Computed values

SrLuAgSe3 (Cmcm) by PBE0 -> calculated minimum direct energy gap 3.081 eV
Mg2GeSe4 (Fd-3m, No. 227), at 1.5 GPa by PBE0 -> calculated minimum direct energy gap 0.932 eV; vs experimental value: Mg2GeSe4 (orthorhombic, Pnma) at ambient pressure: band gap 2.02 eV (single crystal)
hexagonal cadmium(II) telluride, +1.5% shear strain between [11-20] and [1-100] by TASK -> calculated minimum direct energy gap 1.925 eV; vs experimental value: CdTe (hexagonal, P63mc): optical gap 1.41 eV (SILAR-grown polycrystalline film, 272 nm thick, grain size about 22 nm)
InSbF6 (C2/m, No. 12), +2.25% shear strain between [100] and [010] by HSE (remark: doubtful: the cells may differ in a second way, such as a distortion that only some of them made, so their differences needn't come from the stated change) -> calculated minimum direct energy gap 4.885 eV
beta-dialuminium titanium pentaoxide (Cmcm, No. 63), -2% uniaxial strain along [001] by HISS -> calculated minimum direct energy gap 5.751 eV
BiLiRb2 (Cmcm, No. 63), +1% biaxial strain in the (001) plane by GGA-PBEsol -> calculated minimum direct energy gap 0.494 eV
thortveitite (scandium pyrosilicate), -1.2% biaxial strain in the (001) plane by DD-r²SCANH -> calculated minimum direct energy gap 8.310 eV
ScTlGeI6 (P312) by MGGAC -> calculated minimum direct energy gap 2.545 eV
bismuth antimonate (I4_1/a, No. 88), on the lattice of BiVO4 by r²SCAN+rVV10 -> calculated minimum direct energy gap 2.926 eV
ordered Mg0.5Zn0.5Se (R3m, No. 160), -1.5% biaxial strain in the (0001) plane by r²SCAN -> calculated minimum direct energy gap 2.295 eV
ordered ZnSe0.5Te0.5 (Pmm2, No. 25) by HSE -> calculated minimum direct energy gap 2.005 eV; vs experimental value: ZnSe0.5Te0.5 (alloy, F-43m): band gap 2.12 eV
LiCuS (P63/mmc) by rSCAN -> calculated minimum direct energy gap 1.376 eV
ordered Rb0.5Na0.5MgP (P4mm, No. 99), on the lattice of KNaMg2P2 by r²SCAN -> calculated minimum direct energy gap 2.016 eV
dicesium pentafluoroaluminate (P4/mmm, No. 123) by HSE -> calculated minimum direct energy gap 7.853 eV
ZrN2O6F2 (P-3m1, No. 164) by HSE06+D3 -> calculated minimum direct energy gap 4.609 eV
Ga2AlP2As (P3m1), +3.6% biaxial strain in the (0001) plane, other dimensions held by r²SCAN+D3(BJ) -> calculated minimum direct energy gap 1.301 eV
InPS3Se (P1), -1.5% uniaxial strain along [001] by HSE -> calculated minimum direct energy gap 3.313 eV
CeNI (P4/nmm) by r²SCANh -> calculated minimum direct energy gap 1.960 eV
SrCF (C2/m, No. 12) by r²SCAN -> calculated minimum direct energy gap 4.143 eV
ordered SnPbSe0.5Te1.5 (R3m, No. 160) by HSE -> calculated minimum direct energy gap 0.545 eV
CsHS (P21/m), +1% biaxial strain in the (010) plane by HSE -> calculated minimum direct energy gap 4.226 eV
1T-HfS2 (P-3m1), +0.5% biaxial strain in the (0001) plane by B3PW91 -> calculated minimum direct energy gap 3.201 eV
ordered Zn1.5Cd0.5OS (C2, No. 5) by GGA-PBEsol -> calculated minimum direct energy gap 0.856 eV
HgBeS2 (Pmc2_1, No. 26) by LDA -> calculated minimum direct energy gap 0.979 eV